Crystal  Symmetry  Case  Method  Remark  Result
fluorinated monoclinic HfO2(-111) with a surface F density of 18.3 × 10¹⁴ cm⁻²  -  surface O atom (bonded to 2 Hf; 3.5 Å below the adsorbate-free surface's top heavy atom) beside reacted InMe3 (split into C2H6In (on F) and CH3 (on Hf)), coverage 0.76 per nm²  PBEsol ΔSCF on r2SCAN+rVV10 geometries  its lab check passed, but had no case like this; the surface is metastable, as it has a lower form; other products may be lower  O 1s core ionization energy (relative to the vacuum level of the surface with no adsorbate, calibrated using one experimental peak) 536.86 eV; O 1s relative binding energy (substrate line set to zero) -0.97 eV
amorphous InGaZnO4 of low density (5.53 g/cm³)  -  O atom (bonded to 2 In and 1 Zn at 1.86 to 2.12 Å), defect-free, quenched sample 3  r2SCAN meta-GGA  such values missed their lab check; a learned potential made the glass  ¹⁷O quadrupolar coupling constant C_Q 4.19 MHz; η (EFG) 0.17
ordered Ge0.25Si0.75  P-4m2  Al at an interstitial site (Al_i), an ordered alloy  r2SCAN with HSE06 band edges  a further charge may be stable; a lower state may be missing; this method missed its lab check  maximum stable charge state, q_max 1 e; lowest stable charge state 0.00 e
solid Ga(C4H11N)(Me)Cl2 (C4H11N has SMILES CC(C)(C)N)  -  molecular crystal, space group P212121, 4 formula units per primitive cell, hypothetical packing copied from the Al analogue  r2SCAN-D4//rev-vdW-DF2  the same calculation in rev-vdW-DF2 missed its lab check on differences between like compounds; melting and decomposition are ignored; this method overstates metal-organics' vapor pressures, on average over tenfold  log10 vapour pressure (Pa) at 25 °C -2.5; log10 vapour pressure (Pa) at 100 °C 1.3; log10 vapour pressure (Pa) at 150 °C 3.0; log10 vapour pressure (Pa) at 200 °C 4.4; subl. temp. (VP = 1 mmHg) 396 K